When an O atom (bonded to 1 In, 2 Ga and 1 Zn; 2.29 Å from the defect) at interstitial H (charge -1; as a hydroxyl; nearest metals Zn at 2.5 Å, Ga at 2.6 Å, In at 2.7 Å, Zn at 2.8 Å and Ga at 3.0 Å) in amorphous InGaZnO4 of low density (5.53 g/cm³) is calculated with r2SCAN meta-GGA (remark: not checked against measurements; a learned potential made the glass; the structure isn't a minimum in HSE06; metals trap two of the electrons, and in HSE06 such forms are almost never as stable as charge +1; includes a lasting rearrangement of the glass; without the cell's charged background, about 0.2 eV higher per unit of positive charge; with the core hole its sign may differ), the initial-state O 1s binding-energy shift (relative to its element's mean in the defect-free film) is 0.79 eV and the initial-state O 1s binding-energy shift (relative to the same atom without the defect) is 0.04 eV.